Task: estimate the hybrid DFT (HSE06) result for a N antisite on the Al site (N_{Al}) in AlN (charge -2, spin 1, about Cs symmetry, nucleus: N with 1 N at 1.33 Å and 3 Al at 1.92 to 1.93 Å, 1.33 Å from the atom with the most spin).
Answer: p-projected spin magnetization within the atom's PAW sphere 0.171 electrons

Task: estimate the hybrid DFT (HSE06) result for P at the O position (P_{O}) in α-Al2O3 (charge 0, spin 1/2, about C2 symmetry, nucleus: O with 4 Al at 1.85 to 1.95 Å, 2.95 Å from the atom with the most spin, mean of 2 alike).
Answer: p-projected spin magnetization within the atom's PAW sphere 0.010 electrons